1. Sc2SiBr2 (space group C2/m): r2SCAN+D3(BJ) unit cell dimension a 6.619 angstrom, unit-cell edge length b 3.822 angstrom, unit cell dimension c 9.841 angstrom, density ρ 3.803 g cm⁻³, average nearest-neighbour interatomic distance 2.719 angstrom, avg. distance from Si to its 6 NNs 2.680 angstrom
2. Ti3Ir4In (space group P4/mmm): r²SCAN unit cell dimension a 4.147 angstrom, unit cell dimension c 7.122 angstrom
3. YTlSSe (space group P63mc), substitutional Te on the S site, on 1 of 8 sublattice sites: r²SCAN unit cell dimension a 4.109 angstrom, unit cell dimension c 15.44 angstrom, average bond length at the dopant site (3 nearest neighbors) 3.070 angstrom, relative change in volume per atom 2.009 %
4. 2H-WTe2 (space group P63/mmc), substitutional Al on the W site, on 1 of 8 sublattice sites: r2SCAN+rVV10 unit cell dimension a 3.561 angstrom, unit cell dimension c 14.37 angstrom, average bond length at the dopant site (6 nearest neighbors) 2.760 angstrom, relative change in volume per atom 2.401 %
5. Mn3Fe6CoPt2 (space group Pmm2): PBEsol (remark: doubtful) unit cell dimension a 3.576 angstrom, unit-cell edge length b 3.581 angstrom, unit cell dimension c 10.88 angstrom
6. InGa7Se6S2 (space group P3m1), substitutional Pb on the In site, on 1 of 4 sublattice sites: r2SCAN+D3(BJ) unit cell dimension a 3.748 angstrom, unit cell dimension c 32.23 angstrom, average bond length at the dopant site (4 nearest neighbors) 2.754 angstrom, relative change in volume per atom 0.603 %
7. Sr2TeBr2 (space group R-3m): r2SCAN+D3(BJ) unit cell dimension a 4.637 angstrom, unit cell dimension c 29.78 angstrom
8. KAgCO3 (space group Pcca), substitutional Ge on the C site, 12.5% Ge doping: r²SCAN unit cell dimension a 5.712 angstrom, unit-cell edge length b 10.44 angstrom, unit cell dimension c 5.920 angstrom, average bond length at the dopant site (3 nearest neighbors) 1.714 angstrom, relative change in volume per atom 2.474 %
9. LaPd2SbP (space group Cmme): r²SCAN unit cell dimension a 6.386 angstrom, unit-cell edge length b 6.397 angstrom, unit cell dimension c 10.05 angstrom
10. La3Cu2Zn7 (space group C2/m), substitutional Ni on the Cu site, on 1 of 6 sublattice sites: PBEsol unit cell dimension a 9.353 angstrom, unit-cell edge length b 5.400 angstrom, unit cell dimension c 9.179 angstrom, average bond length at the dopant site (6 nearest neighbors) 2.513 angstrom, relative change in volume per atom -0.350 %
11. Ta4Al2CN (space group P-3m1), substitutional S on the N site, on 1 of 4 sublattice sites: r²SCAN unit cell dimension a 3.048 angstrom, unit cell dimension c 14.29 angstrom, average bond length at the dopant site (6 nearest neighbors) 2.362 angstrom, relative change in volume per atom 2.718 %
12. In2Ga5P2As5 (space group P1): r²SCAN unit cell dimension a 4.048 angstrom, unit-cell edge length b 7.015 angstrom, unit cell dimension c 12.17 angstrom